Simulation summary

tetragonal Zn₂Mg₆BN (space group P4/mmm, No. 123) was studied in PBE, where its density equals 2.870 g/cm³, its mean distance to the nearest neighbour equals 2.360 Å, its lattice constant a equals 4.447 Å, its lattice constant c equals 8.818 Å and its mean distance from the Mg site to its 2 nearest neighbours equals 2.217 Å.

Within PBEsol, rhombohedral PdPtNa₄ (space group R-3m, No. 166) is found to have a density of 4.235 g/cm³, a mean distance to the nearest neighbour of 2.907 Å, a lattice constant a of 4.781 Å, a lattice constant c of 23.38 Å and a mean distance from the Na site to its first shell of neighbours of 3.112 Å.

tetragonal InAgKCsCl₆ (space group P4₂/mmc, No. 131) was studied in PBEsol, where its density equals 3.671 g/cm³, its mean distance to the nearest neighbour equals 2.756 Å, its lattice constant a equals 7.302 Å and its lattice constant c equals 10.30 Å.

Within PBEsol, orthorhombic InBaO₂I (space group Cmcm, No. 63) is found to have a density of 5.425 g/cm³, a mean distance to the nearest neighbour of 2.428 Å, a lattice constant a of 6.310 Å, a lattice constant b of 13.06 Å, a lattice constant c of 6.105 Å and a mean distance from the In site to its 4 nearest neighbours of 2.106 Å.

Within PBE, orthorhombic NbTaN₂ (space group Imm2, No. 44) is found to have a density of 11.49 g/cm³, a mean distance to the nearest neighbour of 2.223 Å, a lattice constant a of 2.910 Å, a lattice constant b of 2.911 Å, a lattice constant c of 10.30 Å and a mean distance from the N site to its 6 nearest neighbours of 2.237 Å.

tetragonal Al₅Ni₂Rh₅Ti₂ (space group P4mm, No. 99) was studied in PBEsol, where its density equals 7.777 g/cm³, its mean distance to the nearest neighbour equals 2.552 Å, its lattice constant a equals 2.917 Å, its lattice constant c equals 21.64 Å and its mean distance from the Ni site to its 8 nearest neighbours equals 2.526 Å.

Within PBE, In2YAlN4 (space group Cm) is found to have a density of 5.507 g/cm³, a mean distance to the nearest neighbour of 2.049 Å, a lattice constant a of 12.80 Å, a lattice constant b of 3.505 Å, a lattice constant c of 6.073 Å and a β of the conventional cell of 117.3 °.

As measured, PbTiO3 (Pm-3m) has a = 3.96 Å (cubic perovskite). As measured, PbTiO3 (P4mm) has a density of 7.9 g/cm³ (single crystal). Within PBE, cubic perovskite lead titanium oxide is found to have a density of 8.059 g/cm³, a mean distance to the nearest neighbour of 2.148 Å, a lattice constant a of 3.967 Å and a mean distance from the Pb site to its 12 nearest neighbours of 2.805 Å.

orthorhombic Ni₃Fe₅ (space group Cmmm, No. 65) was studied in PBE, where its density equals 8.210 g/cm³, its mean distance to the nearest neighbour equals 2.425 Å, its lattice constant a equals 6.011 Å, its lattice constant b equals 7.815 Å, its lattice constant c equals 3.921 Å and its mean distance from the Ni site to its 8 nearest neighbours equals 2.488 Å.

rhombohedral V₄ZrN₅ (space group R-3m, No. 166) was studied in PBE, where its density equals 6.449 g/cm³, its mean distance to the nearest neighbour equals 2.087 Å, its lattice constant a equals 2.996 Å, its lattice constant c equals 36.29 Å and its mean distance from the V site to its 6 nearest neighbours equals 2.081 Å.

Within rev-vdW-DF2, rhombohedral PbSiAs₂ (space group R3m, No. 160) is found to have a density of 5.454 g/cm³, a mean distance to the nearest neighbour of 2.475 Å, a lattice constant a of 3.916 Å, a lattice constant c of 26.49 Å and a mean distance from the As site to its first shell of neighbours of 2.449 Å.

Within PBE+D3(BJ), TiSSe (space group R3m) is found to have a density of 4.447 g/cm³, a mean distance to the nearest neighbour of 2.469 Å, a lattice constant a of 3.375 Å, a lattice constant c of 18.05 Å and a mean distance from the Ti site to its 6 nearest neighbours of 2.496 Å.